BaSn3Te4 [Cmmm]; r²SCAN; D_calc 5.876 g/cm³; ⟨d_NN⟩ 3.229 Å; cell parameter a 9.329 Å; b 13.14 Å; unit cell dimension c 4.629 Å; mean distance between the tin site and the 6 closest atoms 3.250 Å
BaGa4Zn3 [P4/mmm]; r²SCAN; D_calc 6.291 g/cm³; ⟨d_NN⟩ 2.711 Å; cell parameter a 4.451 Å; unit cell dimension c 8.159 Å; mean radius of the first coordination shell around the zinc site 2.621 Å
TaMo2 [Cmcm]; r²SCAN; D_calc 12.64 g/cm³; ⟨d_NN⟩ 2.745 Å; cell parameter a 4.509 Å; b 13.59 Å; unit cell dimension c 3.195 Å; mean distance between the tantalum site and the 8 closest atoms 2.785 Å
GeTl2Se2O8 [R-3m]; r²SCAN; D_calc 6.214 g/cm³; ⟨d_NN⟩ 1.841 Å; cell parameter a 5.636 Å; mean distance between the germanium site and the 6 closest atoms 2.449 Å
Ga4P3N [R3m]; r²SCAN; D_calc 4.455 g/cm³; ⟨d_NN⟩ 2.204 Å; cell parameter a 3.706 Å; unit cell dimension c 36.27 Å; mean distance between the nitrogen site and the 4 closest atoms 2.141 Å
Ba3MgGe2 [Pn-3m]; r²SCAN; D_calc 4.112 g/cm³; ⟨d_NN⟩ 3.366 Å; cell parameter a 7.774 Å; average bond length from Mg to its 4 closest atoms 3.366 Å; average bond length from Ba to its 4 closest atoms 3.366 Å
NaSr2Nb3O10 [P4/mmm]; r²SCAN; D_calc 4.561 g/cm³; ⟨d_NN⟩ 2.075 Å; cell parameter a 3.917 Å; unit cell dimension c 15.12 Å; mean distance between the sodium site and the 8 closest atoms 3.104 Å
Nb3Ru [Pm-3n]; r²SCAN; D_calc 9.281 g/cm³; ⟨d_NN⟩ 2.647 Å; cell parameter a 5.141 Å; mean distance between the ruthenium site and the 12 closest atoms 2.874 Å
KLi2Cu3P2 [R-3m]; r²SCAN; D_calc 3.620 g/cm³; ⟨d_NN⟩ 2.538 Å; cell parameter a 5.059 Å; unit cell dimension c 18.97 Å; mean distance between the lithium site and the 14 closest atoms 3.074 Å
TiZrSb [I4mm]; r²SCAN; D_calc 7.072 g/cm³; ⟨d_NN⟩ 2.963 Å; cell parameter a 3.638 Å; unit cell dimension c 9.254 Å; mean distance between the zirconium site and the 10 closest atoms 3.030 Å
NbZnCu4 [F-43m]; r²SCAN; D_calc 8.778 g/cm³; ⟨d_NN⟩ 2.536 Å; cell parameter a 6.783 Å; mean distance between the zinc site and the 16 closest atoms 2.843 Å
Na2RuCl6 [R-3]; rVV10; D_calc 2.858 g/cm³; ⟨d_NN⟩ 2.460 Å; cell parameter a 6.693 Å; unit cell dimension c 16.16 Å; mean radius of the first coordination shell around the chlorine site 2.372 Å